DFT results

According to r²SCAN, a (110) film of WMoPt4 (about 8 Å thick) has a DOS within ~0.2 eV of EF of 0.826 states/eV per atom.